| compound | space group | case | theory | remark | surface energy σ [J/m²] |
|---|---|---|---|---|---|
| Be$_{15}$LiPd$_2$ | #156 | (01-12)-oriented surface | r²SCAN | - | 2.25 |
| As$_7$B$_7$GeSi | #25 | (010)-oriented surface | r²SCAN | - | 1.42 |
| CaLu$_2$O$_4$ | #227 | (211)-oriented surface | r²SCAN | may be polar | 1.60 |
| Cd$_2$Mg$_4$S$_5$Se | #156 | (10-10)-oriented surface | r²SCAN | - | 0.52 |